[PBEsol] ScHfN2 in No. 123, Zr on the Hf site, 1 in 8: energy of substitution = 0.0 eV
[r2SCAN+D3(BJ)] HfMoGe(001) surface in No. 62, 16.5 Å film: electronic DOS in a window of about ±0.2 eV centered on the Fermi energy = 0.498 states/eV per atom
[PET-MAD-S 1.6 (machine-learned potential)] Sc6PtSe5(010) surface in No. 12, 11.5 Å film: surface energy σ = 0.8 J m-2
[r2SCAN+D3(BJ)] Cd4SSe3 in No. 6, neutral native Cd interstitial, 32-atom cell, from the pure elements: formation enthalpy = 2.1 eV
[HSE06] Sr3ZrAl2O9 in P-3m1, neutral Al vacancy, 45-atom cell, from the pure elements (remark: doubtful: it includes the strain energy of another functional's geometry): formation enthalpy = 16.0 eV
[r2SCAN] MgCuPI in No. 25, Te on the P site, 25% Te: electronic DOS in a window of about ±0.4 eV centered on the Fermi energy = 0.334 states/eV per atom
[PBEsol] W4Ir4MnCo7 in Cm, close pair: electronic DOS in a window of about ±0.4 eV centered on the Fermi energy = 0.824 states/eV per atom, spin polarisation of the electronic states near the Fermi level = 0.03 %, net spin magnetisation per cell = 1.613 μ_B, largest on-site spin moment = 0.312 μ_B
[r2SCAN] VNi2Al in No. 123, neutral vanadium monovacancy, 32-atom cell: mean outward NN displacement Δr around the defect = -0.018 Å, maximum change in position of a host atom = 0.030 Å
[PBEsol] MoP (molybdenum monophosphide) in No. 156, In on the Mo site, 1 in 18: electronic DOS in a window of about ±0.4 eV centered on the Fermi energy = 0.393 states/eV per atom
[r2SCAN] La2Ni2Ag(101) surface in No. 127, 8.5 Å film: surface energy σ = 1.0 J m-2
[r2SCAN] cupric molybdate-III(001) surface, 11.6 Å film (remark: not the ground state): surface energy σ = 0.4 J m-2
[optPBE-vdW] Nb2BGe in No. 194, Ga on the Ge site, 1 in 8: electronic DOS in a window of about ±0.4 eV centered on the Fermi energy = 0.466 states/eV per atom